rutile TiO₂ (P4₂/mnm), titanium-site vacancy (VTi), charge state -3, total spin 1/2, approximate point group C1 by PBEsol on HSE06 geometries (remark: this charge is never the stable one) -> sum of O atomic spin populations 1.09 electrons, sum of Ti atomic spin populations -0.09 electrons
TiSi₂ (Fddd), Si-site As at a (001) planar stacking fault (SF), 1/4[110] shift, indexed in the cell with c > a > b by PBEsol on r2SCAN geometries (remark: not checked against measurements) -> ΔE_seg (site adjacent to the fault plane, nearest position, negative = segregation favored) -0.080 eV
non-crystalline InGaZnO₄ with 6.9 surface OH groups per square nanometer, reaction O-H* + HfCl4 → O-HfCl3* + HCl at a full inhibitor layer of (dimethylamino)trimethylsilane (bound by SiMe3(NMe2) + H* → SiC3H9* + C2H7N; 3.4 per nm²), cell footprint 1.16 nm², gas pressure set to 10 Pa by transition-state theory on HSE06-D3(BJ)//r2SCAN+rVV10 (remark: not checked against measurements; a product has no bond to the surface, and might desorb; a surface atom is drawn up, over an unknown barrier; from a constrained structure, not a true saddle; one patch of a glass that a learned potential made; the slab has a lower form; the true top may be higher; with estimated vibrations) -> log10 of the net rate per site in s⁻¹ at 150 °C, ignoring competing reactions -15.9, log10 of the net rate per site in s⁻¹ at 250 °C, ignoring competing reactions -13.2, log10 of the net rate per site in s⁻¹ at 350 °C, ignoring competing reactions -11.4
amorphous indium gallium oxide with an atomic In:Ga ratio of 2:1, O atom (of a hydroxyl; neighbours In at 2.17 Å (which has 6 O), In at 2.19 Å (6 O), In at 2.24 Å (6 O); H at 1.013 Å; 1.01 Å from the defect) at interstitial H (charge +1; as a hydroxyl; nearest metals In at 2.4 Å, In at 2.6 Å, In at 2.7 Å, In at 2.7 Å and Ga at 2.9 Å) by LAK on r2SCAN geometries (remark: such values missed their lab check; a learned potential made the glass; the sign means little, as η is near 1) -> oxygen-17 quadrupolar coupling C_Q -3.84 MHz, η (EFG) 0.69
gas-phase ion-pair formation e⁻ + Sn(NMe2) → Sn⁺ + NMe2⁻ + e⁻ by ωB97M-V//ωB97X-D3(BJ) (remark: not checked against measurements) -> 0 K thermochemical threshold energy 9.04 eV
clean W(110), ordered monolayer of the alcohol C4H10O (R-OH → RO* + ½ H2, R = butyl), Γ = 4.04 molecules nm⁻², 2/cell by r2SCAN+rVV10 on rev-vdW-DF2 geometries (remark: not checked against measurements) -> reaction energy per molecule relative to the uncoated surface and gas-phase molecules (negative = favorable) -1.94 eV, work function of the bare surface 5.02 eV
Au₂Be (I4/mmm), (001) single crystal, in-plane transport perpendicular to [100], fully diffuse surface scattering (p = 0) by r2SCAN + a Boltzmann size-effect model (remark: not checked against measurements; its bulk resistivity comes from a calculation that missed its lab check) -> line resistivity at 295 K (5 nm CD, aspect ratio 1) 24.1 μΩ·cm, line resistivity at 295 K (10 nm CD, aspect ratio 1) 16.3 μΩ·cm, line resistivity at 295 K (20 nm CD, aspect ratio 1) 12.2 μΩ·cm
Pt₂Al₃ (P3̄m1), platinum-on-aluminum-site plus aluminum monovacancy pair by DFT (PBEsol) (remark: the same calculation in r2SCAN missed its lab check on diffusion in compounds; its lowest form is 2 × Al vacancy plus Pt interstitial) -> defect formation energy (effective), E_f^eff, for the on-stoichiometry crystal at 300 °C 4.15 eV
clean Cu(111), ordered monolayer of the amine C10H6F17N (R-NH2 → RNH2*, R = 1H,1H,2H,2H-perfluorodecyl), Γ = 3.64 molecules nm⁻², 2/cell by BEEF-vdW on rev-vdW-DF2 geometries (remark: not checked against measurements) -> reaction energy per molecule relative to the uncoated surface and gas-phase molecules (negative = favorable) -1.17 eV, work function of the bare surface 4.97 eV
the reaction SiI3N(C(CH3)(NCH3))(CH3)* → SiI2N(C(CH3)(NCH3))(CH3)* + I* on Si-terminated CoSi2(111) by RPBE//rev-vdW-DF2 (remark: a lower, chelated state may have been missed; the reactant is unbound in this method, so this means little) -> forward barrier Ea,fwd, referenced to the adsorbed reactant 0.64 eV
unsupported (111) nanosheet comprising 5 cationic layers of m-Hf₀.₅Zr₀.₅O₂ (P21/c), alternating Hf/Zr layers, coverage of 4 H₂O per 49 Å² surface cell on each side by r2SCAN+rVV10 (remark: not checked against measurements; sensitive to the arrangement of H) -> layer-resolved ECoN, cation layer 1 from the higher-E_vac surface 6.7, layer-resolved ECoN, cation layer 2 from the higher-E_vac surface 6.7, layer-resolved ECoN, cation layer 3 from the higher-E_vac surface 6.7, layer-resolved ECoN, cation layer 4 from the higher-E_vac surface 6.7, layer-resolved ECoN, cation layer 5 from the higher-E_vac surface 6.7
loss of a C atom from CNH* to the Ir(111) surface, leaving NH* + C* by optB88-vdW//rev-vdW-DF2 (remark: not checked against measurements) -> reaction energy with each species adsorbed separately -0.14 eV
tricarbonyl(1,3-cyclohexadiene)ruthenium adsorbed on Si0.5Ge0.5(100)-(2×1), with one H on each dimer atom, coverage 0.82 per nm², intact by r2SCAN+rVV10 (remark: not checked against measurements; one random arrangement of the alloy) -> energy of adsorption, negative when adsorption is favorable -0.50 eV
gaseous Si2HCl5, name: pentachlorodisilane by ωB97M-V//ωB97X-D3(BJ) -> contribution of chlorine 3p atomic orbitals to the molecular orbital that loses an electron on vertical ionization 60 %, contribution of silicon 3p atomic orbitals to the molecular orbital that loses an electron on vertical ionization 21 %, contribution of hydrogen 1s atomic orbitals to the molecular orbital that loses an electron on vertical ionization 7 %, contribution of silicon 3s atomic orbitals to the molecular orbital that loses an electron on vertical ionization 6 %, fraction of the orbital vacated by vertical ionization not spanned by the occupied free-atom shells 6 %, √⟨r²⟩ of the orbital emptied upon vertical ionization 2.4 Å
pristine (0001) face of the α polymorph of Al₂O₃, ordered monolayer of the alcohol C10H5F17O (R-OH → RO* + H*, R = 1H,1H,2H,2H-perfluorodecyl, H* on a surface anion) by rev-vdW-DF2 (remark: this kind of calculation missed its lab check; at one density or more, a surface atom has sunk, which raises the work function, and another form may be as low) -> energetically most favorable coverage on a per-molecule basis (out of 2.04, 2.56 and 3.41) 2.04 molecules/nm²
reaction 2 MoO2Cl2(g) → Mo(s) + MoCl4(g) + 2 O2(g) by CCSD(T) with measured sublimation enthalpies -> ΔH_298K for the reaction 9.43 eV
La/Sc co-doped Hf₀.₅Zr₀.₅O₂ (6.25/6.25 cat.%, antipolar o-phase, Pbca) with 3.12% of its O sites vacant for charge balance, zero stress, one Hf₁₄Zr₁₄La₂Sc₂O₆₂ special quasirandom structure (SQS) by r2SCAN+rVV10 -> effective CN of La 6.2, mean bond distance of La to its bonded neighbours 2.397 Å, effective CN of Hf 6.5, mean bond distance of Hf to its bonded neighbours 2.120 Å, effective CN of Zr 6.6, mean bond distance of Zr to its bonded neighbours 2.147 Å
aqueous reaction of H₃PO₄ with Si(NHSiH₃)(NH₂)₂–NH₂ (a molecular model of silicon nitride) to cleave the Si–N linkage, plus 3 explicit H2O, etchant conc. 1 M, proceeding associatively by PBE0-D3(BJ)/SMD//B3LYP-D4 (remark: this method missed its lab check; in ωB97M-V/SMD it lies below a neighboring minimum, so is no barrier from that side) -> Gibbs free energy of TS2 (2 H transfers) relative to the separated reactants at 25 °C -28.6 kJ mol⁻¹
amorphous oxide with a metal composition of In:Ga:Zn = 2:1:1, In atom (neighbours O at 2.14, 2.16, 2.19 and 2.20 Å; H at 1.95 Å; nearest metal Zn at 2.86 Å; 1.84 Å from the defect) with the most spin in its sphere at an O vacancy holding one H (charge 0; as H on metal; the missing O was bonded to 3 In and 1 Zn; nearest metals In at 1.8 Å, Zn at 2.1 Å, In at 2.2 Å, In at 2.4 Å and Ga at 3.3 Å) by r2SCAN meta-GGA (remark: not checked against measurements; a learned potential made the glass; it may ionize in a larger cell; this method's Ga and In couplings were 30 to 70% too small in two measured radicals; the isotropic part lacks core polarization; this form is never the stable one in HSE06) -> ¹¹⁵In isotropic hyperfine coupling constant 1586 MHz, principal hyperfine parameter Aii of ¹¹⁵In (smallest in magnitude) 1511 MHz, principal ¹¹⁵In hyperfine coupling constant of intermediate magnitude 1516 MHz, principal value of A(¹¹⁵In) with the largest magnitude 1729 MHz
shorted metal-ferroelectric-metal structure of Pca2_1 Hf₀.₅Zr₀.₅O₂(001) with Ti-terminated TiN(111) as top and bottom electrodes, monodomain ordered-alloy film 8 cation layers thick, rock-salt TiN strained into registry with it, atomically sharp interfaces, cubic fluorite taken as zero polarization, F added to the top interface at 1/2 per outermost cation, Pup state (toward the top electrode) by r2SCAN+rVV10 (remark: not checked against measurements) -> Pz(mid-film structure) − Pz(cubic fluorite) at zero field 52.9 μC/cm2, perpendicular strain ε⊥ at the centre of the film, measured from bulk with the same in-plane lattice 0.0 %, bulk ⟨Δz⟩ (mean out-of-plane polar cation–anion offset) 0.29 Å
CoCl2(10-14) with one added CoCl2 unit, reaction Co* + CO(g) → Co(CO)* at the added Co atom (originally bonded to 4 Cl), 1.49 nm² cell by RPBE//r2SCAN+rVV10 (remark: not checked against measurements; its electronic state is in doubt) -> ligand-uptake reaction energy -0.97 eV
aqueous-phase [Pb(HO₂)₃]−, distorted trigonal pyramidal, singlet, ligand bound by 3 O, protonated at O ×3; ligand, in any protonation state: peroxide by ωB97M-V/SMD//B3LYP-D4 with no outer waters -> partial charge on Pb from IAO population analysis 1.23 e, average IAO charge per HO₂ ligand -0.74 e, most positive IAO partial charge among the hydrogen atoms 0.368 e
HCl adsorption complex on clean Ru(101̄0), coverage 1.09 per nm², reacted: split into Cl (on Ru) and H (on Ru), 1 Cl-H bond opened by RPBE (remark: the same calculation in r2SCAN+rVV10 missed its lab check) -> ΔE_ads, reactive, from the gas phase (exothermic < 0) -1.76 eV
non-crystalline HfO₂ with 6.7 surface OH per nm², reaction O-H* + Ta(NMe2)5 → O-Ta(NMe2)4* + HNMe2 (first ligand exchange), 1.19 nm² slab cell by ωB97M-V//r2SCAN+rVV10 (remark: not checked against measurements; a more strongly bound state lies off this path; one patch of a glass that a learned potential made) -> reactant adsorption energy (negative if bound) -1.35 eV